We ran r2SCAN meta-GGA on V4AuC3 in P6_3/mmc, hexagonal and found that its ΔHf is -0.51 eV atom⁻¹.
We ran r2SCAN meta-GGA on CaCoRuGe2 in I-4m2 and found that its ΔHf is -0.47 eV atom⁻¹.
When RbCa(CO3)2 in C2/c, monoclinic is calculated with r2SCAN meta-GGA, the ΔHf is -1.95 eV atom⁻¹.
When RhH2F6 in C2/c is calculated with r2SCAN+rVV10, the ΔHf is -1.62 eV atom⁻¹.
We ran r2SCAN meta-GGA on BaMg9Al2 in I4_1/amd, tetragonal and found that its ΔHf is -0.08 eV atom⁻¹.
We ran r2SCAN meta-GGA on Ca2NpS4 in Pbam and found that its ΔHf is -2.16 eV atom⁻¹.
When Ba2IrPt3Sn4 in P-4m2, tetragonal is calculated with r2SCAN meta-GGA, the ΔHf is -0.75 eV atom⁻¹.
We ran r2SCAN meta-GGA on strontium tetrafluoroborate (Sr(BF4)2) in C2/m, monoclinic and found that its ΔHf is -3.45 eV atom⁻¹. Experimentally, Sr(BF4)2 (phase not stated) has a formation enthalpy of -921 kcal/mol (298 K).
When RbNaNiP2 in Cmcm, orthorhombic is calculated with r2SCAN meta-GGA, the ΔHf is -0.57 eV atom⁻¹.
When HoIrF7 in P2_1, monoclinic is calculated with r2SCAN meta-GGA, the ΔHf is -2.93 eV atom⁻¹.
We ran r2SCAN meta-GGA on VPd6Te in P4/mmm and found that its ΔHf is -0.23 eV atom⁻¹.
We ran r2SCAN meta-GGA on LaBi7Ti6O24 in P1, triclinic and found that its ΔHf is -2.47 eV atom⁻¹.
When Ag3RhBr2F6 in C2/m, monoclinic is calculated with r2SCAN meta-GGA, the ΔHf is -1.25 eV atom⁻¹.
When Sc2AuGa3 in Pmm2, orthorhombic is calculated with r2SCAN meta-GGA, the ΔHf is -0.70 eV atom⁻¹.
We ran r2SCAN meta-GGA on ordered Rb0.5K0.5GaH4 in R-3, rhombohedral and found that its ΔHf is -0.25 eV atom⁻¹.
When La3Ge6N11 in P4bm, tetragonal is calculated with r2SCAN meta-GGA, the ΔHf is -0.70 eV atom⁻¹.
We ran r2SCAN+U on Na2Ni3O6 in P-1, triclinic and found that its ΔHf is -1.21 eV atom⁻¹.
When SrNiRhGe2 in P4/nmm, tetragonal is calculated with r2SCAN meta-GGA, the ΔHf is -0.66 eV atom⁻¹.
We ran r2SCAN meta-GGA on Ca4RhAg in C2/c, monoclinic and found that its ΔHf is -0.31 eV atom⁻¹.
When Fr2CoMnS4 in Fddd is calculated with r2SCAN+rVV10, the ΔHf is -1.02 eV atom⁻¹.
When Sc4Mg2Zr in Cmmm, orthorhombic is calculated with r2SCAN meta-GGA, the ΔHf is 0.07 eV atom⁻¹.
When KLiHfO3 in Cmcm is calculated with r2SCAN meta-GGA, the ΔHf is -2.84 eV atom⁻¹.
When Ta2NbP in Cmcm is calculated with r2SCAN meta-GGA, the ΔHf is -0.68 eV atom⁻¹.
We ran r2SCAN meta-GGA on Sr3La in P-6m2, hexagonal and found that its ΔHf is 0.05 eV atom⁻¹.
We ran r2SCAN meta-GGA on ZrIn5 in Cm and found that its ΔHf is -0.13 eV atom⁻¹.
We ran r2SCAN meta-GGA on Ca2LaAg6 in P6/mmm, hexagonal and found that its ΔHf is -0.26 eV atom⁻¹.
We ran r2SCAN+rVV10 on Rb3Mg2CdCl9 in P-3m1, trigonal and found that its ΔHf is -2.14 eV atom⁻¹.
When Sc3MoAl8 in R3m, rhombohedral is calculated with r2SCAN meta-GGA, the ΔHf is -0.42 eV atom⁻¹.
We ran r2SCAN+U on Cd2MnNpO6 in R-3, rhombohedral and found that its ΔHf is -2.23 eV atom⁻¹.
We ran r2SCAN+U on RbMnVO4 in P63 and found that its ΔHf is -2.34 eV atom⁻¹.
We ran r2SCAN meta-GGA on Li4TiTcO6 in C2, monoclinic and found that its ΔHf is -2.43 eV atom⁻¹.
When AgAs2Se2Br2 in C2/m, monoclinic is calculated with r2SCAN+rVV10, the ΔHf is -0.22 eV atom⁻¹.